Computed values

H2O on hydroxylated α-cristobalite SiO2(101) with 4.9 Q3 silanols per nm², coverage 0.61 per nm², intact | rev-vdW-DF2//r2SCAN+rVV10 (remark: the same calculation in r2SCAN+rVV10 missed its lab check) | adsorption energy, negative when adsorption is favourable: -0.69 eV
GaMe2(OiPr) adsorbed on hydroxylated α-Al2O3(0001), with 15.3 bridging OH per nm², coverage 0.73 per nm², intact | r2SCAN+rVV10 in VASP (remark: not checked against measurements; counts from the monomer, though the vapour can be largely dimers) | adsorption energy, negative when adsorption is favourable: -1.84 eV
amorphous HfO2 bearing 6.7 OH per nm², with adsorbed C2H6, coverage 0.84 per nm², intact | rev-vdW-DF2//r2SCAN+rVV10 (remark: not checked against measurements; one small patch, and a learned potential made the glass) | adsorption energy, negative when adsorption is favourable: -0.38 eV
C2H4 on H-terminated Si(110), all top-layer Si dangling bonds capped by H, coverage 0.80 per nm², intact | rev-vdW-DF2//r2SCAN+rVV10 (remark: not checked against measurements; at best metastable, as a reacted form is lower in r2SCAN+rVV10) | adsorption energy, negative when adsorption is favourable: -0.16 eV
adsorbed pyridine on the bare Mo(110) surface, coverage 0.89 per nm², intact | RPA@PBEsol//r2SCAN+rVV10 (remark: not checked against measurements) | adsorption energy, negative when adsorption is favourable: -2.60 eV